Calculated properties

Within r²SCAN, monoclinic silver rhodium titanium sulfide Ag$_2$Rh$_2$TiS$_6$ (C2/m, no. 12) is found to have an average Bader volume of Ag of 19.8 Å3, an average Bader volume of Rh of 13.6 Å3, an average Bader volume of Ti of 8.9 Å3 and an average Bader volume of S of 21.6 Å3.